First-principles data

Within r2SCAN meta-GGA, Y₃MgSn₂ in No. 62 is found to have a calculated band gap of 0.0 eV.
Within r²SCAN+U, KMn2F6 in Fm-3m is found to have a bulk modulus of 90 GPa.